Computed values

Al2IrMg4Pt [P-6m2, hexagonal], -1% biaxial strain in the (0001) plane by PBEsol → density of states within about 0.2 eV of the Fermi level 0.404 states/eV per atom, energy relative to the unstrained cell 2.618 meV/atom, mean in-plane stress, positive in tension -2.562 GPa
CuRuScSn [F-43m, cubic], on the lattice of ScCoCuSn by PBEsol → density of states within about 0.2 eV of the Fermi level 0.638 states/eV per atom, mean Fermi velocity 4.377 10⁵ m/s, shear modulus (Hill average) 48.50 GPa, Young's modulus (Hill average) 134.5 GPa, elastic constant C11 223.5 GPa, elastic constant C12 183.2 GPa
InS [I4/mmm, tetragonal], at 1.5 GPa by PBEsol → density of states within about 0.2 eV of the Fermi level 0.063 states/eV per atom
B2CeCo3 [P6/mmm, hexagonal] by LDA → density of states within about 0.2 eV of the Fermi level 0.548 states/eV per atom
AlCo3 [Pm-3m], +3% biaxial strain in the (001) plane, other dimensions held by LDA → density of states within about 0.2 eV of the Fermi level 1.697 states/eV per atom, mean Fermi velocity 1.476 10⁵ m/s, spin polarisation near the Fermi level -78.81 %, largest spin moment on one atom 1.346 μB, magnetocrystalline anisotropy (positive for an easy axis) 0.011 meV/atom, magnetocrystalline anisotropy per volume (positive for an easy axis) 0.158 MJ/m³
CoPtSi2Sr2 [P-4m2, tetragonal] by PBEsol+SOC → density of states within about 0.2 eV of the Fermi level 0.496 states/eV per atom
CCoIr2Mg [P4/mmm, tetragonal] by r2SCAN → density of states within about 0.2 eV of the Fermi level 0.287 states/eV per atom, spin polarisation near the Fermi level -47.77 %, shear modulus (Hill average) 107.6 GPa, Young's modulus (Hill average) 278.1 GPa, elastic constant C11 506.7 GPa, elastic constant C12 160.6 GPa
Ni2Ti3Zn [P4/mmm, tetragonal] by mBEEF → density of states within about 0.2 eV of the Fermi level 1.242 states/eV per atom
fcc Ir, +1.5% biaxial strain in the (110) plane by HSE06 → density of states within about 0.2 eV of the Fermi level 0.680 states/eV per atom, mean Fermi velocity 10.08 10⁵ m/s
As2CMn6 [P-31m, trigonal], at 10 GPa by LDA → density of states within about 0.2 eV of the Fermi level 1.242 states/eV per atom, largest spin moment on one atom 0.000 μB
TaAu [Cmme] by OFR2 → density of states within about 0.2 eV of the Fermi level 0.690 states/eV per atom, mean Fermi velocity 4.879 10⁵ m/s
fluorite-type H2Ti, +2% uniaxial strain along [110], other dimensions held by PBEsol → density of states within about 0.2 eV of the Fermi level 0.556 states/eV per atom, mean Fermi velocity 1.937 10⁵ m/s, energy relative to the unstrained cell 0.854 meV/atom, uniaxial stress, positive in tension 2.698 GPa
Al4Pt2TiW [Pmm2, orthorhombic], -3% biaxial strain in the (001) plane by optB88-vdW → density of states within about 0.2 eV of the Fermi level 0.518 states/eV per atom
AgZn5 [P-62m, hexagonal] by r2SCAN → density of states within about 0.2 eV of the Fermi level 0.147 states/eV per atom, shear modulus (Hill average) 55.60 GPa, Young's modulus (Hill average) 140.8 GPa, elastic constant C11 163.5 GPa, elastic constant C13 73.93 GPa, elastic constant C33 181.5 GPa
Ce2Cl5N2 [Cmmm, orthorhombic], at 1 GPa by optB88-vdW (remark: doubtful: the run may have ended in a false, metastable or unconverged electronic or spin state) → density of states within about 0.2 eV of the Fermi level 1.879 states/eV per atom
Ge4Si3C [R3m], -3% biaxial strain in the (11-20) plane by r2SCAN → density of states within about 0.2 eV of the Fermi level 0.053 states/eV per atom, energy relative to the unstrained cell 23.92 meV/atom, mean in-plane stress, positive in tension -6.946 GPa